Calculated properties

A Ti-on-W substitution (TiW) in 2H-tungsten disulfide (overall spin moment 0 μB when the defect charge is 0, 1 μB when it is -1) was studied in HSE06 hybrid DFT, where its mass-weighted displacement ΔQ between charge states 0 and -1 equals 0.35 amu^½ Å and its maximum ionic displacement between the 0 and -1 charge states equals 0.01 Å.
Within RPBE on rescaled rev-vdW-DF2 geometries, outward diffusion of F at the Rh(100) surface (1.7 F atoms/nm², from its most stable site 2.15 to 4.3 Å deep to that on the surface) (remark: not checked against measurements; the saddle leads to a state with a displaced host atom) is found to have an overall energy barrier without zero-point correction of 0.01 eV.
Within DFT-LDA, Y-doped wurtzite ZnO with Y on 12.5% of cation sites and charge-compensating vacancies on 6.25% of cation sites (zero external stress, random alloy modelled by one Zn39Y6O48 SQS) (remark: not checked against measurements) is found to have a lattice parameter a of 3.210 Å and a lattice parameter c of 5.175 Å.
A Ga atom (neighbours O at 1.85, 1.89, 1.89 and 1.91 Å; nearest metal Ga at 2.95 Å) in amorphous phase of In-Ga-Zn-O with 1:3:6 cation stoichiometry (melt-quench model no. 6, without defects) was studied in HSE06 ΔSCF on r2SCAN geometries (remark: not checked against measurements; a learned potential made the glass), where its ΔBE(Ga 2p) relative to the Ga mean in the defect-free film equals 0.41 eV.
Within LAK on r2SCAN geometries, a Ga atom (bonded to 4 O; 3.88 Å from the defect) at interstitial H (charge -1; as H on metal; nearest metals Ga at 1.6 Å, Ga at 2.9 Å, In at 3.4 Å, In at 3.4 Å and Ga at 3.5 Å) in amorphous In-Ga oxide (In:Ga = 1:5) (remark: such values missed their lab check; a learned potential made the glass; usually not the lowest form at this charge) is found to have a ⁷¹Ga QCC (C_Q) of -16.1 MHz.
Ge(HPO4)(H2PO4)(OH)3(H2O)²⁻ (aq) (octahedral, singlet, ligand bound by 2 phosphoryl O, protonated at phosphoryl O ×3; ligand, in any protonation state: phosphate) was studied in B3LYP-D4/C-PCM with no outer waters, where its minimum Ge–O_phosphoryl distance equals 1.918 Å, its longest germanium–phosphoryl O bond length equals 1.937 Å, its shortest Ge–O(hydroxide) distance equals 1.847 Å, its maximum Ge–OH bond distance equals 1.882 Å and its distance between germanium and the coordinated water oxygen equals 2.090 Å.
Within r2SCAN meta-GGA, a F-on-O substitution (FO) in sinoite (disilicon dinitride oxide) (net spin moment: 1 μB for charge 0, 0 μB for charge -1, metastable defect configuration for charge -1) (remark: one charge is never the lowest (negative U); such values missed their lab check) is found to have a ΔE_rel at q = 0, initial geometry q = -1 of 1.40 eV, a Huang–Rhys factor S for relaxation in charge state 0 from the geometry of charge state -1 of 33, a 1D effective phonon energy ħΩ, charge 0, 0/-1 CCD of 38 meV, a ΔE_rel at q = -1, initial geometry q = 0 of 1.39 eV, a Huang–Rhys factor S for relaxation in charge state -1 from the geometry of charge state 0 of 31 and a 1D effective phonon energy ħΩ, charge -1, 0/-1 CCD of 39 meV.
Within rev-vdW-DF2, the reaction Co(tmeda)Cl2* → Co(CH3N(CH3)CH2CHN(CH3)CH3)Cl2* + H* on Si-terminated CoSi2(111) precovered with 16.1 Si per nm² (1.49 nm² cell, tmeda: tetramethylethylenediamine) (remark: this method missed its lab check on clean surfaces' barriers; the clean surface was searched harder than the layer; only an estimate, as no saddle converged; a reactant or product has no intact minimum; the clean surface's value is doubtful; it binds differently on the clean surface) is found to have a change in transition-state energy from the clean surface, with both energies relative to the gas of 0.64 eV.